Calculated properties

[HSE06] CrNi5 (Cmmm) (remark: doubtful): average volume per atom = 11.8 Å3/atom
[HISS+SOC] stannite Cu2HgSiTe4, +2% equibiaxial strain in (110): calculated bandgap energy = 0.75 eV
[HSE06] Co2NiIn3 (C2/m, #12): average volume per atom = 15.4 Å3/atom
[r2SCAN] SiC (Pnnm, #58): min. optical phonon freq. at Γ (imag. as negative) = 205.6 cm^-1, Tr(κL)/3 at room temperature = 300.1 W/(m K), isotropic average of the lattice thermal conductivity tensor at room temperature in the absence of isotopic disorder = 332.4 W/(m K); vs observed: SiC (6H, P63mc): thermal conductivity = 4.9 W/(cm K), or 490 W/(m K) (293 K, doping 1e17 cm-3)